DFT results

compound, case, method, remark, result
a 3-atom Zn cluster on bare β-Si3N4(0001), "lowest form found, unreacted with the surface", rev-vdW-DF2, "the same calculation in r2SCAN+rVV10 missed its lab check; the surface is metastable, as it has a lower form", energy per metal atom referenced to the bulk phase of the metal -0.67 eV; Eb/n relative to isolated gas-phase atoms (positive = bound) 1.77 eV
Al_5 cluster on bare TiSi₂(001) with the C54 (Strukturbericht) structure, "lowest-energy geometry found, no chemical reaction with the support", PBEsol, "the same calculation in r2SCAN+rVV10 missed its lab check; the thin slab distorts; the surface is metastable, as it has a lower form", "energy per metal atom referenced to the bulk phase of the metal -0.03 eV; Eb/n relative to isolated gas-phase atoms (positive = bound) 3.84 eV; E_3 + E_2 − EN (adsorbed clusters, N the total number of atoms) 0.31 eV"
supported 2-atom Pd cluster on hydroxylated m-HfO₂(1̄11) bearing 2.3 terminal and 2.3 bridging OH groups per square nanometre, "lowest-energy geometry found, no chemical reaction with the support", r2SCAN+rVV10, this method missed its lab check; this method wrongly makes the bulk metal magnetic, energy per metal atom referenced to the bulk phase of the metal 1.89 eV
cluster of 6 Ru atoms on Si(111) with each top Si atom bonded to one CH₃, "lowest-energy geometry found, no chemical reaction with the support", PBEsol, the same calculation in r2SCAN+rVV10 missed its lab check; may include a change of the surface itself; an atom lies within the surface; the lowest form lies wholly beneath the top layer; the flat form isn't level, "energy per metal atom referenced to the bulk phase of the metal 0.23 eV; Eb/n relative to isolated gas-phase atoms (positive = bound) 7.54 eV; E_4 + E_2 − EN (adsorbed clusters, N the total number of atoms) 2.70 eV; E_3 + E_3 − EN (adsorbed clusters, N the total number of atoms) 3.26 eV"